crystal & symmetry & system & theory & remark & density of states N(E) averaged over approximately E_F ± 0.4 eV [states/eV per atom] \\
\hline
Zr3Zn4Se & I4/mcm, no. 140 & S at the Se position (SSe), 1 out of 4 & HISS & - & 0.389 \\
Y2TeSe & P4mm & neutral Se-on-Te antisite, 32-atom cell & optB88-vdW & - & 0.536 \\
dinickel germanide & P6_3/mmc, no. 194 & Pt at the Ni position (PtNi) (14-fold site), 1 out of 24 & DFT-PBEsol & - & 0.567 \\
TaIrSi & Pnma & Ag substituting for Ir, 12.5% Ag & DFT (LDA) & - & 0.383 \\
Sr5Ga2Al3Sn & P-6m2, no. 187 & neutral Ga antisite on the Al site (GaAl), 33 atoms per supercell & r2SCAN+SOC & - & 0.328 \\
Ti3WSi8 & C222, no. 21 & Al at the Si position (AlSi) (next to 9 Si, 4 Ti and 1 W), 1 out of 16 & DFT-PBEsol & - & 0.314 \\
Zr4CN3 & P-1, no. 2 & Cl at the C position (ClC), 1 out of 4 & r2SCAN+rVV10 & - & 0.303 \\
Y2Ga3Al3 & R-3m & - & DFT-r2SCAN & - & 0.331 \\
Ta3Sn & P4/mmm & Pb substituting for Sn, 1 in 8 & DFT-r2SCAN & - & 0.655 \\
Ni4Au3In3 & P2/m & - & BLYP & - & 0.620 \\
La2ScZrAs4 & P2/m, no. 10 & neutral Sc vacancy defect (VSc), 32 atoms per supercell & DFT-HSE06 & - & 0.153 \\
MgScTa & Fmm2 & - & v2-sregTM & doubtful: the average over energy may be far from the value at the Fermi level itself, and can even change the other way & 0.644 \\